Within PET-MAD-S 1.6 (machine-learned potential), RbNaGeF6 (P312, #149) is found to have a volume of 17 Å^3/atom. Within r2SCAN meta-GGA, Sc2Ni9Ga (P4/mmm) (+2.4% biaxial strain in the (001) plane) (remark: doubtful) is found to have a volume of 12 Å^3/atom.